DFT results

[DFT-HSE06] FrScTe2 (No. 194): ΔEf = -1.40 eV atom⁻¹
[MACE-MPA-0+D3(BJ) (machine-learned potential)] ordered Cd0.25Hg0.25Zn0.5Te0.5Se0.5 (No. 3): ΔEf = -0.39 eV atom⁻¹
[r²SCAN+D3(BJ)] NaSbOCl4 (No. 12): ΔEf = -1.35 eV atom⁻¹
[PET-OMat-S (machine-learned potential)] Ba2AlTe4 (No. 11): ΔEf = -1.21 eV atom⁻¹
[PET-OMat-S (machine-learned potential)] ordered In0.5Ga0.5As0.5Sb0.5 (No. 31): ΔEf = -0.17 eV atom⁻¹
[DFT-PBEsol] ordered SnSe0.8Te0.2 (No. 139): ΔEf = -0.40 eV atom⁻¹
[AM05] NbW4VC6 (No. 187): ΔEf = -0.20 eV atom⁻¹
[SevenNet-l3i5 (machine-learned potential)] ordered Sn0.2Ge0.4Si0.4 (No. 160): ΔEf = 0.10 eV atom⁻¹